Computed values

r²SCAN+rVV10 run on orthorhombic AlKBr4 (No. 52) finished: electrons per atom (filled shells, K 3p) = 6.0, band centre from the valence band top (filled shells, K 3p) = -11.83 eV, electrons per atom (filled shells, Al 3p) = 1.6, electrons per atom (filled shells, Br 4p) = 5.5, band centre from the valence band top (filled shells, Br 4p) = -1.32 eV
r2SCAN run on Ti2CS (P63/mmc) finished: electrons per atom (filled shells, Ti 3d) = 2.8, band centre from the Fermi level (filled shells, Ti 3d) = -3.22 eV, electrons per atom (filled shells, C 2p) = 3.4, band centre from the Fermi level (filled shells, C 2p) = -3.68 eV, electrons per atom (filled shells, S 3p) = 4.7, band centre from the Fermi level (filled shells, S 3p) = -5.16 eV
r²SCAN+rVV10 run on monoclinic Bi3Ca8Sb3 (No. 5) finished: electrons per atom (filled shells, Bi 6s) = 1.8, band centre from the Fermi level (filled shells, Bi 6s) = -10.01 eV, electrons per atom (filled shells, Bi 6p) = 4.7, band centre from the Fermi level (filled shells, Bi 6p) = -1.32 eV, electrons per atom (filled shells, Sb 5s) = 1.8, band centre from the Fermi level (filled shells, Sb 5s) = -8.33 eV
r²SCAN+rVV10 run on hexagonal BiZnK (No. 194) finished: electrons per atom (filled shells, Bi 6p) = 4.5, band centre from the Fermi level (filled shells, Bi 6p) = -1.85 eV
r²SCAN+U run on orthorhombic SrCoAsO5H (No. 19) finished: electrons per atom (filled shells, As 4p) = 1.2, band centre from the valence band top (filled shells, As 4p) = -5.46 eV, electrons per atom (filled shells, O 2p) = 5.1, band centre from the valence band top (filled shells, O 2p) = -3.31 eV
r2SCAN run on hexagonal In3IrY3Ge2 (No. 189) finished: electrons per atom (filled shells, In 5p) = 2.1, band centre from the Fermi level (filled shells, In 5p) = -3.82 eV, electrons per atom (filled shells, Ge 4s) = 1.3, band centre from the Fermi level (filled shells, Ge 4s) = -9.22 eV, electrons per atom (filled shells, Ge 4p) = 3.1, band centre from the Fermi level (filled shells, Ge 4p) = -3.13 eV
r²SCAN+rVV10 run on triclinic C24H24Cl6Cu2N4O8 (No. 2) finished: electrons per atom (filled shells, C 2p) = 2.6, band centre from the valence band top (filled shells, C 2p) = -5.70 eV, electrons per atom (filled shells, O 2p) = 4.7, band centre from the valence band top (filled shells, O 2p) = -4.34 eV, electrons per atom (filled shells, Cl 3p) = 5.1, band centre from the valence band top (filled shells, Cl 3p) = -3.78 eV
r²SCAN+rVV10 run on orthorhombic C10H10AgBF4N4S (No. 18) finished: electrons per atom (filled shells, N 2p) = 3.6, band centre from the valence band top (filled shells, N 2p) = -4.62 eV, electrons per atom (filled shells, H 1s) = 0.7, band centre from the valence band top (filled shells, H 1s) = -6.08 eV, electrons per atom (filled shells, S 3p) = 3.9, band centre from the valence band top (filled shells, S 3p) = -2.17 eV
r2SCAN run on HfZn16 (Cmcm) finished: electrons per atom (filled shells, Hf 5d) = 4.4, band centre from the Fermi level (filled shells, Hf 5d) = -2.23 eV, electrons per atom (filled shells, Zn 3d) = 10, band centre from the Fermi level (filled shells, Zn 3d) = -7.83 eV
r²SCAN+rVV10 run on triclinic ScPSe2S2 (No. 2) finished: electrons per atom (filled shells, Sc 3d) = 1.6, electrons per atom (filled shells, P 3p) = 2.9, electrons per atom (filled shells, Se 4p) = 4.5, band centre from the valence band top (filled shells, Se 4p) = -2.09 eV, electrons per atom (filled shells, S 3p) = 4.5, band centre from the valence band top (filled shells, S 3p) = -2.49 eV
r2SCAN run on monoclinic CeNa2SbS4 (No. 10) finished: electrons per atom (filled shells, Ce 5d) = 1.8, electrons per atom (filled shells, Ce 4f) = 1.2, band centre from the valence band top (filled shells, Ce 4f) = -0.31 eV, electrons per atom (filled shells, Sb 5s) = 1.9, band centre from the valence band top (filled shells, Sb 5s) = -8.90 eV, electrons per atom (filled shells, Sb 5p) = 2.2
r2SCAN run on rhombohedral Ti4PdS8 (No. 166) finished: electrons per atom (filled shells, Pd 4d) = 9.1, band centre from the Fermi level (filled shells, Pd 4d) = -2.21 eV, electrons per atom (filled shells, Ti 3d) = 2.6, band centre from the Fermi level (filled shells, Ti 3d) = -3.58 eV, electrons per atom (filled shells, S 3p) = 4.6, band centre from the Fermi level (filled shells, S 3p) = -3.70 eV
r²SCAN+U+rVV10 run on monoclinic VAgK2Cl6 (No. 12) finished: electrons per atom (filled shells, K 3p) = 6.0, band centre from the valence band top (filled shells, K 3p) = -12.55 eV, electrons per atom (filled shells, Ag 4d) = 9.9, band centre from the valence band top (filled shells, Ag 4d) = -1.80 eV, electrons per atom (filled shells, V 3d) = 3.4, band centre from the valence band top (filled shells, V 3d) = -2.05 eV
r²SCAN+rVV10 run on C15H14BrNO (P-1) finished: electrons per atom (filled shells, N 2p) = 3.3, band centre from the valence band top (filled shells, N 2p) = -3.67 eV, electrons per atom (filled shells, Br 4p) = 5.0, band centre from the valence band top (filled shells, Br 4p) = -2.56 eV
r2SCAN run on YCo2GeP (I4mm) finished: electrons per atom (filled shells, Ge 4p) = 3.0, band centre from the Fermi level (filled shells, Ge 4p) = -3.82 eV, electrons per atom (filled shells, P 3p) = 3.7, band centre from the Fermi level (filled shells, P 3p) = -4.92 eV
r2SCAN run on Gd4Si3S12 (P21/c) finished: electrons per atom (filled shells, Gd 5d) = 1.7, electrons per atom (filled shells, Gd 4f) = 7.1, band centre from the valence band top (filled shells, Gd 4f) = -4.58 eV, electrons per atom (filled shells, Si 3p) = 2.2, electrons per atom (filled shells, S 3p) = 4.6, band centre from the valence band top (filled shells, S 3p) = -2.20 eV